Simulation summary

Formula; Space group; System; Method; Rise of the most magnetic element's moment at the face [μB]
Fe2CoGa; F-43m; -; the study of a magnetic slab (r2SCAN); 0.29
orthorhombic MnCoP; Pnma, No. 62; -; the study of a magnetic slab (r2SCAN); 0.35
full-Heusler Rh2FeSn; Fm-3m, No. 225; -; the study of a magnetic slab (r2SCAN); 0.15
cubic LaCu3Ni4O12; Im-3, No. 204; face: (1 1 0); the study of a magnetic slab (r2SCAN); -0.05
quaternary Heusler MnFeCoGa; F-43m; -; the study of a magnetic slab (r2SCAN); 0.70
Heusler Co2MnGa; -; -; the study of a magnetic slab (r2SCAN); 0.50
Mn2ZnGa; P4/mmm; -; the study of a magnetic slab (r2SCAN); 0.30